{"compound": "tetragonal silver gallium sulfide(110) slab", "system": "10.2 Å thin film", "method": "PW91", "remark": "doubtful: it includes the strain energy of another functional's geometry", "surface energy [J/m²]": 0.35}
{"compound": "Mg2Ag(001) slab", "space_group": "I4/mmm", "system": "20.2 Å thin film", "method": "PBE+D2", "remark": "doubtful: it includes the strain energy of another functional's geometry", "surface energy [J/m²]": 1.06}